With PBEsol, we obtain for CsSnSb in P63mc, hexagonal (remark: doubtful: two programs disagree under PBEsol) an effective mass of electrons of 0.73 m0.

Calculations on Mg3Pt3Zn2 in P63/mcm, hexagonal with LDA yield an electronic DOS in a window of about ±0.4 eV centered on the Fermi energy of 0.352 states/eV per atom.

With r²SCAN+rVV10, we obtain for a neutral O(i) center in BaGa2Si2 in Cmcm, orthorhombic (30-atom supercell) an electronic DOS in a window of about ±0.4 eV centered on the Fermi energy of 0.141 states/eV per atom.

With MACE-MPA-0 (machine-learned potential), we obtain for a La2AsSb(11-20) slab in P63/mmc, hexagonal (t_film = 11.0 Å) a surface energy γ of 0.85 J/m².

Calculations on a neutral Ti(i) center in Zr3Ti2Pt3 in P63/mcm, hexagonal (32-atom supercell) with HSE06 yield an electronic DOS in a window of about ±0.4 eV centered on the Fermi energy of 0.693 states/eV per atom.

Calculations on Ag substituting for Nb (site 2 of 2) in NbS3-I in P-1 (1 in 8) with rVV10 yield an electronic DOS in a window of about ±0.4 eV centered on the Fermi energy of 0.284 states/eV per atom.

Calculations on Cs2NaTlF6 in Fm-3m, cubic with HSE06 yield a calculated largest gap near EF of 5.660 eV and a calculated energy gap between occupied and unoccupied states of 5.660 eV.

Calculations on a BaCuBiAs(100) slab in P4/nmm, tetragonal (t_film = 4.4 Å) with r2SCAN (remark: doubtful: it includes the strain energy of another functional's geometry) yield a surface energy γ of 0.50 J/m².

With HSE06, we obtain for CoPtPdNi in I-4m2, tetragonal an electronic DOS in a window of about ±0.2 eV centered on the Fermi energy of 0.383 states/eV per atom, a degree of spin polarisation around EF of -48.40 % and a max. atomic spin moment ms of 2.394 μB.

With r2SCAN, we obtain for a neutral Ca interstitial in CaYPt4In2 in P-6m2 (32-atom cell, from the pure elements) a defect formation enthalpy ΔHf of 0.60 eV.

With HSE06, we obtain for an Y2Rh3Si(10-10) slab in P63/mmc, hexagonal (t_film = 4.7 Å) an electronic DOS in a window of about ±0.2 eV centered on the Fermi energy of 0.569 states/eV per atom.

With HSE06, we obtain for a Se(Be) center in beta-beryllium oxide (with 12.5% selenium) a calculated largest gap near EF of 2.723 eV and a calculated energy gap between occupied and unoccupied states of 2.723 eV. In the lab, undoped BeO (P63mc) shows a band gap of 10.59 eV (ground-state structure, not zinc-blende).

With SevenNet-l3i5 (machine-learned potential), we obtain for Zr3VTe8 in R-3m, rhombohedral (remark: doubtful: it includes the strain energy of another functional's geometry) a formation enthalpy of -0.73 eV atom⁻¹.

With r²SCAN+D3(BJ), we obtain for a SrZnSi(11-20) slab in P63/mmc, hexagonal (t_film = 6.4 Å) a calculated VBM–CBM gap of 0.00 eV.

With PBEsol, we obtain for Ag4Au5Cu6 in R3 a mean atomic volume of 16.0 Å³ per atom.

With PET-MAD-S 1.6 (machine-learned potential), we obtain for a neutral V(Si) center (next to 3 Ge and 1 Sn) in Sn2SiGe2 in P1, triclinic (30-atom simulation cell, with respect to the elemental phases) a defect formation enthalpy ΔHf of 0.73 eV.

Calculations on a LaYAgAl(110) slab in F-43m, cubic (t_film = 5.2 Å) with HSE06 yield a calculated VBM–CBM gap of 0.00 eV.

Calculations on a neutral V(Y) center in Y2Fe2CSi2 in C2/m, monoclinic (28-atom supercell) with HSE06 yield an electronic DOS in a window of about ±0.4 eV centered on the Fermi energy of 0.312 states/eV per atom.

Calculations on a neutral Ga vacancy (site 2 of 2) in In5Ga2As7 in R3m (42-atom cell) with r²SCAN+D3(BJ)-ATM (remark: doubtful: the moment doesn't fit the electron count, so bands are partly filled on this k-mesh) yield a calculated energy gap between occupied and unoccupied states of 0.000 eV.

Calculations on CaGeO3 perovskite in Pnma with HSE06 yield a calculated min. direct gap of 4.012 eV.

Calculations on a Mo(Sn) center in alpha-tin monosulfide (substituted fraction x = 1/16) with PBEsol (remark: doubtful: it relaxed to a cell whose proportions differ from the given one's by over 8%) yield a calculated energy gap between occupied and unoccupied states of 0.000 eV.

Calculations on the (010) surface of BaPd2SnSb in P21/m (9.3 Å film) with HSE06 (remark: doubtful) yield an electronic DOS in a window of about ±0.2 eV centered on the Fermi energy of 0.544 states/eV per atom.

With PBEsol, we obtain for a neutral Ga vacancy (next to 4 N) in Ga3N2P in I-4m2 (30-atom cell, from the pure elements) a defect formation enthalpy ΔHf of 4.63 eV.

Calculations on a Sc3AuIn2(101) slab in P4/mmm, tetragonal (t_film = 12.7 Å) with vdW-DF3-opt1 yield a vacuum work function of 3.85 eV.

With HSE06, we obtain for Si substituting for P (site 3 of 3) in B5P3AsSb in R3m (1 in 12) a calculated largest gap near EF of 0.967 eV and a calculated energy gap between occupied and unoccupied states of 0.000 eV.

With r2SCAN, we obtain for a Co(Ni) center (site 2 of 2) in MgNi2AsO6 in R3, rhombohedral (substituted fraction x = 1/8) a cell length a of 4.917 Å, a unit-cell parameter c of 13.55 Å, a ⟨dNN⟩ (dopant site, 6-fold coordination) of 1.909 Å and a change in average atomic volume of -0.253 %.

Calculations on Li17CoO18 in Cm, monoclinic (dopants on nearby sites) with HSE06 (remark: doubtful: two programs disagree under PBEsol) yield a pair interaction energy (negative = attractive) of -3.885 eV.

With PBEsol, we obtain for the (100) surface of RbMoPO5Cl in P4/nmm (9.7 Å film) a max. atomic spin moment ms of 0.371 μB.

Calculations on BaZn2AlGa4 in Immm, orthorhombic with PBEsol yield a mean atomic volume of 19.6 Å³ per atom.

With r²SCAN+D3(BJ)-ATM, we obtain for a neutral Sb(Al) center in In3AlAs2Sb2 in Amm2, orthorhombic (32-atom simulation cell, with respect to the elemental phases) a defect formation enthalpy ΔHf of 1.60 eV.

Calculations on the (11-20) surface of MgCdHg2Te4 in R3m (9.2 Å film) with HSE12 yield a calculated min. direct gap of 2.046 eV.

With r²SCAN+rVV10+SOC, we obtain for a Sc(Hf) center (13-fold site) in Hf5Te4 in I4/m, tetragonal (substituted fraction x = 1/15) (remark: doubtful: it includes the strain energy of another functional's geometry) a substitutional energy of -0.63 eV.